Hf2In2N [R-3m, rhombohedral] (at p = 4 GPa) was studied in PET-OMAD-S (machine-learned potential), where its lowest ω_opt(Γ) (< 0 if imaginary) equals 66.61 cm^-1.
Within rVV10, HfZrSe2Te2 [P-3m1, trigonal] is found to have a lowest ω_opt(Γ) (< 0 if imaginary) of 23.45 cm^-1.
Within MACE-MPA-0 (machine-learned potential), Ga4AlSb5 [Imm2, orthorhombic] (+6.75% shear, axes [001] and [010]) is found to have a lowest ω_opt(Γ) (< 0 if imaginary) of 45.21 cm^-1.
TlCd2BO3BrCl [R3] was studied in r2SCAN meta-GGA, where its lowest ω_opt(Γ) (< 0 if imaginary) equals 17.61 cm^-1.
Within DFT (PBEsol), Ba2OPo [P4/nmm, tetragonal] is found to have a lowest ω_opt(Γ) (< 0 if imaginary) of 29.95 cm^-1, an average electronic part of the relative permittivity of 6.116, a mean long-wavelength refractive index of 2.473 and a double refraction (ne − no) of -0.137.
MgNbCo2 [P4/mmm] was studied in AM05, where its lowest ω_opt(Γ) (< 0 if imaginary) equals 161.2 cm^-1.
Within DFT (PBEsol), Sc2InGaN4 [C2/m, monoclinic] is found to have a lowest ω_opt(Γ) (< 0 if imaginary) of 114.0 cm^-1, a directionally averaged lattice thermal conductivity κL at room temperature of 5.321 W m-1 K-1 and a directionally averaged lattice thermal conductivity at room temperature without isotope scattering of 5.327 W m-1 K-1.
Within r2SCAN meta-GGA, Au2CaSiTe4 [I-42m, tetragonal] is found to have a lowest ω_opt(Γ) (< 0 if imaginary) of -29.06 cm^-1.